compound & space group & observed & theory & remark & ΔH$_f$ [eV/atom] \\
\hline
ordered Mg$_{0.5}$Zn$_{0.5}$O & Pna2$_1$, #33 & - & r2SCAN+rVV10 & doubtful: it includes the strain energy of another functional's geometry & -2.33 \\
Ca$_5$CrNi$_2$O$_8$ & P4/mmm, #123 & - & HSE06 & doubtful: it includes the strain energy of another functional's geometry & -2.34 \\
WPt$_4$S$_7$Se$_3$ & P3m1, #156 & - & LDA & doubtful: it includes the strain energy of another functional's geometry & -0.46 \\
Ta$_2$W$_3$ & R$\bar{3}$m, #166 & - & PET-OMAD-S (machine-learned potential) & - & -0.07 \\
HfNbCSb & P$\bar{3}$m1, #164 & - & SOGGA & - & -0.70 \\
ordered HfTaTe$_{0.25}$Se$_{0.75}$ & I4mm, #107 & - & LDA & - & -0.72 \\
ZnSe & Fm-3m & ZnSe (α, F-43m): formation enthalpy = -170.5 kJ/mol (298.15 K, third-law evaluation, transpiration vapour pressure) & r²SCAN & doubtful: it includes the strain energy of another functional's geometry & -0.52 \\
Ba$_2$CaNbO$_6$ & C2/m, #12 & - & SevenNet-0 (machine-learned potential) & - & -2.73 \\
WPO$_5$ & C2/c, #15 & - & r²SCAN & - & -2.24 \\
PbCrF6 & Fm-3m & - & PBEsol & - & -2.42 \\
VCrMo2C2N2 & P-3m1 & - & PBEsol & - & -0.49 \\
Al4CN2Se & I-42m & - & mBEEF & - & -0.89 \\